Computed values

Q: What does r2SCAN on r2SCAN+rVV10 geometries give for a surface Ti atom (bonded to 8 Si, and to Cl of the adsorbate; 0.1 Å above the adsorbate-free surface's top heavy atom; one of 2 alike) beside intact adsorbed MoCl5 on bare C54-TiSi2(001) (coverage 0.64 per nm²) (remark: the thin slab distorts; the surface is metastable, as it has a lower form; at best metastable, as a reacted form is lower; may include a change of magnetic state)?
A: The q_Bader(Ti) with the core hole (hole charge included) is 0.93 e and the m_spin at the Ti site (core hole present) is -2.11 μ_B.

Task: estimate the DFT-HSE06 result for a Si vacancy near the interface of SiO2 on 4H-SiC(1-100) (5.5 Å into the 4H-SiC from interface 1, at a site bonded to 4 C) (remark: one site in one model; the defect moves or rebonds away from this site).
Answer: total spin moment in charge state 0 2 μ_B, nearest C–C spacing across the vacancy for q = 0 1.55 Å and Hirshfeld spin population of the most spin-polarized atom, C, charge state 0 0.48 μ_B

Task: estimate the DFT-r2SCAN result for vacancy-mediated migration of Au in divanadium nitride [P-31m] (V-site substitutional–vacancy pair, vacancy also on the V site) (remark: not checked against measurements; activation energies built on it missed their lab check).
Answer: in-plane migration barrier, (001) plane 3.14 eV, upper bound on the barrier to 3D long-range migration, Em 3.33 eV and maximum saddle-point energy of the dopant-moving jumps, with the lowest dopant–vacancy pair as zero 3.14 eV

Task: estimate the r2SCAN ΔSCF on r2SCAN+rVV10 geometries result for an O atom (in HO2; bonded to H and O; donating an H bond to O) of reacted O3 (split into OH (with H from the slab, on Si) and HO2 (with H from the slab, on Si)) on α-cristobalite SiO2(101) with surface Si-H at 4.9 per square nanometre (surface coverage 0.61 nm⁻²) (remark: not checked against measurements; other products may be lower).
Answer: initial-state part of the O 1s shift (relative to O bonded to 2 O in gaseous O3) -6.46 eV

Q: What does rev-vdW-DF2 give for the reaction SiH3Cl* → SiH2Cl* + H* on Ni/Si-terminated NiSi(111) precovered with 1.7 CH2CHCH2 per nm² (1.16 nm² cell) (remark: the barrier may be too low, as DFT didn't follow the whole path)?
A: The r(Si···H) of the scissile bond in the transition structure is 2.04 Å, the imaginary frequency of the transition state (magnitude, rigid slab) is 212 cm-1, the transition-state net Bader charge of the adsorbate is -0.15 e and the change in forward activation energy on including zero-point energy is -0.03 eV.

Q: What does DD-PBE0 on HSE06 geometries give for a P-on-Ge substitution complexed with a P-on-Si substitution in zinc-blende Si0.5Ge0.5 (an ordered alloy, charge +1, spin 1/2, about C3v symmetry, nucleus: Si with 1 P at 2.30 Å and 3 Ge at 2.40 to 2.42 Å, 4.03 Å from the atom with the most spin, mean of 3 alike)?
A: The Voronoi spin population of the atom is 0.021 electrons.

Q: What does LAK on r2SCAN geometries give for an In atom (bonded to 5 O; to 6 O without the defect; 2.26 Å from the defect) at an O vacancy (charge 0; the missing O was bonded to 3 In; nearest metals In at 1.6 Å, In at 1.8 Å, In at 2.3 Å, Ga at 3.6 Å and In at 3.8 Å) in amorphous ternary oxide containing indium and gallium in a mole ratio of 3 to 1 (remark: such values missed their lab check, which had only other elements; a learned potential made the glass)?
A: The indium-115 quadrupolar coupling C_Q is 196 MHz.

Task: estimate the DD-RSH-CAM result for an I-on-As substitution in luzonite Ga0.75Al0.25As (chemically ordered alloy).
Answer: nearest-neighbour I–Al distance, charge state 0 2.71 Å and displacement of I from the lattice site in charge state 0 0.14 Å

Q: What does r2SCAN+rVV10 give for polar orthorhombic (Pca21) ZrO2 with Ba on 6.25% of the cation sites and W on 6.25% of the cation sites (stress-free, one quasi-random Zr28Ba2W2O64 cell, uniform polarization reversal with oxygen crossing the cation planes, through Pbcm) (remark: this method missed its lab check; real films switch at far lower fields)?
A: The intrinsic coercive field for forward switching, from the steepest slope of the energy path is 12.8 MV/cm and the intrinsic coercive field from max. dE/dP along the path, backward switching is 9.8 MV/cm.

Task: estimate the DFT-PBEsol result for the band of the symmetric C-H stretch of CH3 bonded to Si (2 modes per cell) at the reacting site after the step O-H* + O-SiMe2(NMe2)* → (O)2SiMe2* + HNMe2 (earlier: SiMe2(NMe2)2 binds at O-H and loses NMe2 as HNMe2) on (0001)-oriented α-Al2O3 with a hydroxylated surface (15.3 bridging OH sites/nm²) (cell area 1.4 nm²) (remark: not checked against measurements; the product may have lower forms; rough, from few k-points).
Answer: sum of the two in-plane components of the infrared intensity per cell 1.6 km/mol

Q: What does HSE06 on r2SCAN geometries give for an In atom (bonded to 5 O; 3.28 Å from the defect) at an O vacancy holding one H (charge -1; as H on metal; the missing O was bonded to 3 In; nearest metals In at 1.7 Å, In at 1.7 Å, In at 2.2 Å, Zn at 3.1 Å and Zn at 3.3 Å) in amorphous InGaZnO4 of low density (4.75 g/cm³) (remark: such values missed their lab check, which had only other elements; a learned potential made the glass; it may ionize in a larger cell; metals trap two of the electrons, and in HSE06 such forms are almost never as stable as charge +1)?
A: The indium-115 quadrupolar coupling C_Q is -195 MHz.

Q: What does rev-vdW-DF2//r2SCAN+rVV10 give for the reaction SnH3* + H* → SnH2* + H2(g) (elimination from an adsorbed fragment; the group's H leaves with the other site's H) at the two atoms of one dimer (Si-SnH3 and Si-H) on otherwise H-passivated Si(001)-(2 × 1) surface (2.36 nm² supercell) (remark: not checked against measurements; the path's product lies well above the lowest)?
A: The energy of reaction including desorption of the gaseous product is 1.96 eV.

Q: What does ωB97X-D3(BJ) give for the Al(CH3)3 + CH3CH2OH → Al(CH3CH2O)(CH3)2 + CH4 TS (protolysis, gas phase) (on the S = 0 spin surface)?
A: The bond-breaking Al···C distance is 2.14 Å, the Al–C Mayer BO (bond being broken) is 0.66, the bond-breaking H···O distance is 1.19 Å, the H–O Mayer BO (bond being broken) is 0.47, the length of the forming Al–O bond is 1.88 Å and the forming-bond Al-O Mayer BO is 0.60.

Q: What does RPBE-D3(0) on r2SCAN+rVV10 geometries give for one Br atom on freestanding graphene bearing a divacancy whose 4 pore-rim carbon atoms have been exchanged for N (remark: r2SCAN+rVV10 missed the one such barrier measured; partly strain, at r2SCAN+rVV10's lattice constant)?
A: The transition-state energy for permeation relative to the free atom is 2.91 eV, the saddle-point energy for passage through the sheet, referenced to ½ Br2 is 4.02 eV and the energy at the highest point of the path through the sheet, relative to an adatom on the pristine sheet is 3.71 eV.

Task: estimate the DFT-PBEsol result for a single Mg atom adsorbed on TiN(111) with a complete F overlayer at the bulk-continuation N sites (unreacted with the surface) (remark: the same calculation in r2SCAN+rVV10 missed its lab check; an idealized termination).
Answer: single-atom adsorption strength relative to the gas-phase atom (higher = more strongly bound) 0.04 eV

Task: estimate the DD-r2SCAN result for a S substitutional complexed with a Sn substitutional in germanium (global-minimum configuration found for each charge state).
Answer: algebraically smallest eigenvalue of Pij, the elastic dipole tensor, in the +2 charge state with EF at the valence-band edge (positive if the crystal expands) 5.9 eV, intermediate principal double-force moment of the defect (elastic dipole, positive = expansive), charge +2, Fermi level at the top of the valence band 7.1 eV and highest principal component of the elastic dipole tensor, P_max (charge state +2, Fermi level at the valence band maximum, positive for expansion of the host) 7.1 eV

Q: What does rev-vdW-DF2//r2SCAN+rVV10 give for the reaction CH3* + H* → CH4(g) (recombinative desorption) at a threefold atom at the trench's edge and the dimer atom that it bears (In-CH3 and As-H) on otherwise pristine InAs(001)-(2×4)β2 (2.96 nm² surface cell) (remark: r2SCAN+rVV10 missed its lab check on barriers; a higher saddle may lie on the way)?
A: The activation energy is 1.53 eV and the reverse reaction barrier relative to the adsorbed product state is 2.19 eV.

Q: What does rev-vdW-DF2 give for gaseous Pb(C11H21Si2)2 (C11H21Si2 has SMILES C[Si](C)(C)c1cc[c-]([Si](C)(C)C)c1) (from the crystal with space group P21/c, Z = 4 per primitive cell)?
A: The permanent dipole moment is 0.41 D and the average Pb-C bond distance is 2.786 Å.

Task: estimate the TASK result for a Ga vacancy near the interface of an Al2SiO5 layer on a GaN(0001) substrate (4.1 Å into GaN from interface 2, N-polarity (000-1) face of GaN touching Al2SiO5, 4 bonds to N) (remark: one site in one model; the same calculation in HSE06 missed its lab check).
Answer: 0/-1 trap level above the GaN valence band edge 0.99 eV and -1/-2 trap level above the GaN valence band edge 1.38 eV

Task: estimate the DFT-HSE06 result for In substituting for Hf near the a-HfO2/a-In3GaZn2O8 interface (5.7 Å from interface 1 in a-HfO2, coordinated by 6 O) (remark: one site in one model; shallow levels aren't counted).
Answer: stable defect charge from VBM to CBM of amorphous In3GaZn2O8 -1 e

Task: estimate the DFT-HSE06 result for a Si dangling bond (backed by three Si, a model of the Pb1 centre) with added F near the interface of SiO2 on (001) silicon (model 2) (z = 1.1 Å into Si, with z = 0 at interface 2) (remark: one site in one model; the site was built around H, so may be tight; a lower structure may be missing; not checked against measurements).
Answer: Eb(F) at constant q = 0 (vs. free F atom, Eb > 0 means bound) 5.39 eV, energy required to remove F as a free atom with EF at the top of the Si valence band 5.34 eV, binding energy relative to an isolated F atom with the Fermi level at Si midgap (positive = bound) 5.39 eV and energy required to remove F as a free atom with EF at the bottom of the Si conduction band 5.38 eV

Task: estimate the HSE06 ΔSCF on r2SCAN geometries result for an In atom (neighbours O at 2.09, 2.16, 2.18, 2.18, 2.19 and 2.48 Å; nearest metal Ga at 3.12 Å) in amorphous InGaZnO_x (In/Ga/Zn molar ratio 2/3/1) (pristine, quenched model 7) (remark: not checked against measurements; a learned potential made the glass).
Answer: In 3d core-level shift (CLS) from the mean In binding energy in the pristine film 0.10 eV

Q: What does r2SCAN+rVV10 on rescaled rev-vdW-DF2 geometries give for a single Nb dopant replacing a host atom 1.2 Å under the Cu(110) surface (remark: the same calculation in rev-vdW-DF2 missed its lab check on pure metals)?
A: The ΔE_sub (Nb from Nb(s), Cu to Cu(s)) is 1.17 eV and the E_seg (vs. equivalent site 3.7 Å deep, negative when this site is preferred) is -0.15 eV.

Task: estimate the r2SCAN+rVV10 result for an O vacancy near the interface of an amorphous HfO2 layer on a WS2 monolayer (3.0 Å from interface 2 in a-HfO2, coordinated by 4 Hf) (remark: one site in one model; shallow levels aren't counted; a nearby site is lower; a lower state of another sort isn't counted; a lower structure may be missing).
Answer: most stable charge state from VBM to CBM of ML WS2 2 e